DFT results

compound  space group  case  theory  remark  smallest-magnitude principal value of the ¹⁷⁷Hf hyperfine tensor [MHz]  ¹⁷⁷Hf principal hyperfine coupling constant (middle by magnitude) [MHz]  principal component of A(¹⁷⁷Hf) with the largest absolute value [MHz]
monoclinic HfO2  P21/c  Ca on Hf's site next to interstitial Cu, charge +2, spin 1/2, about C1 symmetry, nucleus: Hf with 7 O at 2.04 to 2.23 Å, 2.1 Å from the atom with the most spin  HSE06  the isotropic part lacks core polarization  -13.5  -14.0  -15.6